{"compound": "Mg3CdZn2O6", "space_group": "P3m1, No. 156", "system": "neutral missing oxygen atom (next to 1 Mg and 3 Zn), 36-atom cell, from the pure elements", "method": "PBE", "remark": "doubtful: it includes the strain energy of another functional's geometry", "formation energy E_f [eV]": 4.17}
{"compound": "GeSi3O8", "space_group": "P2/m, No. 10", "system": "neutral missing germanium atom, 48-atom cell, from the pure elements", "method": "PBEsol", "formation energy E_f [eV]": 10.95}
{"compound": "ScInN2", "space_group": "Pm, No. 6", "system": "neutral nitrogen interstitial, 24-atom cell, from the pure elements", "method": "PET-OMat-S (machine-learned potential)", "formation energy E_f [eV]": 3.10}
{"compound": "Cs3RbBr2I2", "space_group": "R-3m, No. 166", "system": "neutral missing bromine atom, 32-atom cell, from the pure elements", "method": "PET-OMat-S+D3(BJ) (machine-learned potential)", "formation energy E_f [eV]": 4.06}
{"compound": "NaCl-type protactinium nitride", "system": "neutral missing nitrogen atom, 32-atom cell, Pa-rich", "method": "PBEsol", "formation energy E_f [eV]": 1.13}
{"compound": "4H-ZnS", "space_group": "P63mc", "system": "neutral S vacancy (site 1 of 2), 32-atom cell, Zn-rich", "method": "revPBE", "remark": "doubtful: it includes the strain energy of another functional's geometry", "formation energy E_f [eV]": 1.71}
{"compound": "LaPt3Si", "space_group": "Pm, No. 6", "system": "neutral missing silicon atom, 30-atom cell, from the pure elements", "method": "PBEsol", "formation energy E_f [eV]": 2.76}
{"compound": "dinickel boride (Ni2B)", "space_group": "I4/mcm, No. 140", "system": "neutral missing nickel atom, 24-atom cell, B-rich", "method": "PET-MAD-S 1.6 (machine-learned potential)", "formation energy E_f [eV]": 0.89}
{"compound": "face-centered cubic platinum", "system": "neutral boron interstitial, 27-atom cell, from the pure elements", "method": "PBE", "formation energy E_f [eV]": -0.11}
{"compound": "Ga7AlAs8", "space_group": "Cm, No. 8", "system": "neutral missing gallium atom (site 4 of 5), 32-atom cell, from the pure elements", "method": "PBE", "formation energy E_f [eV]": 3.14}
{"compound": "Hf3ZrO8", "space_group": "I-42m, No. 121", "system": "neutral hafnium interstitial, 24-atom cell, from the pure elements", "method": "revPBE", "remark": "doubtful: it includes the strain energy of another functional's geometry", "formation energy E_f [eV]": 4.67}
{"compound": "NbMoS2Se2", "space_group": "P-6m2", "system": "neutral S-on-Se antisite, 24-atom cell, from the pure elements", "method": "r2SCAN+D3(BJ)", "formation energy E_f [eV]": -0.45}
{"compound": "CoPt2NiSi4", "space_group": "Pm", "system": "neutral Co-on-Pt antisite (next to 2 Co, 2 Pt and 6 Si), 32-atom cell, from the pure elements", "method": "MACE-MPA-0 (machine-learned potential)", "formation energy E_f [eV]": 0.38}
{"compound": "Ge3Si3N8", "space_group": "P-6, No. 174", "system": "neutral germanium-on-silicon antisite defect, 28-atom cell, from the pure elements", "method": "revPBE+D3(BJ)", "remark": "doubtful: it includes the strain energy of another functional's geometry", "formation energy E_f [eV]": 2.60}
{"compound": "La3Si3Sb", "space_group": "P-6m2", "system": "neutral C interstitial, 28-atom cell, from the pure elements", "method": "PET-OMat-S (machine-learned potential)", "formation energy E_f [eV]": 1.03}
{"compound": "ZnInAlO4", "space_group": "R3m, No. 160", "system": "neutral indium-on-aluminum antisite defect, 49-atom cell, from the pure elements", "method": "PBE+D3", "remark": "doubtful: it includes the strain energy of another functional's geometry", "formation energy E_f [eV]": 3.66}
{"compound": "anatase hafnia", "system": "neutral missing oxygen atom, 30-atom cell, O-rich", "method": "PBE", "formation energy E_f [eV]": 6.61}
{"compound": "Al2InGaSe4", "system": "neutral missing selenium atom (next to 2 Al and 1 Ga) in a sheet, 32-atom cell, from the pure elements", "method": "MACE-MPA-0 (machine-learned potential)", "formation energy E_f [eV]": 3.10}
{"compound": "Mg3Zn5O8", "space_group": "Imm2, No. 44", "system": "neutral missing oxygen atom (site 4 of 4), 32-atom cell, from the pure elements", "method": "MACE-MPA-0 (machine-learned potential)", "formation energy E_f [eV]": 4.60}
{"compound": "TaTeF2", "space_group": "P4/mmm, No. 123", "system": "neutral missing tantalum atom, 32-atom cell, from the pure elements", "method": "r2SCAN", "remark": "doubtful: it includes the strain energy of another functional's geometry", "formation energy E_f [eV]": -0.89}
{"compound": "KCaCO3F", "space_group": "P-6m2", "system": "neutral K vacancy, 28-atom cell, from the pure elements", "method": "vdW-DF-cx", "formation energy E_f [eV]": 5.10}
{"compound": "OsPt4", "space_group": "R-3m, No. 166", "system": "neutral missing platinum atom (next to 12 Pt), 35-atom cell, Pt-rich", "method": "r2SCAN+SOC", "remark": "doubtful: it includes the strain energy of another functional's geometry", "formation energy E_f [eV]": 0.89}
{"compound": "tetragonal Fe2As", "space_group": "P4/nmm", "system": "neutral As-on-Fe antisite (9-fold site), 24-atom cell, As-rich", "method": "MACE-MPA-0 (machine-learned potential)", "formation energy E_f [eV]": 0.77}
{"compound": "CdHgSSe", "space_group": "R3m", "system": "neutral Cd interstitial, 28-atom cell, from the pure elements", "method": "PET-OMat-S (machine-learned potential)", "formation energy E_f [eV]": 0.91}